When Cu(acac)2 adsorbed on bare Cu(111) (intact molecule, surface coverage 0.67 nm^-2) is calculated with r2SCAN+rVV10, the min d(Cu–Cu) (adsorbate–substrate) is 2.50 Å, the shortest C_ads–Cu_surf bond distance is 2.27 Å, the shortest O_ads–Cu_surf bond distance is 2.22 Å, the largest Δr(Cu–O) upon adsorption is 0.174 Å, the maximum change in C–C bond length upon adsorption is 0.050 Å and the largest Δr(C–O) upon adsorption is -0.026 Å.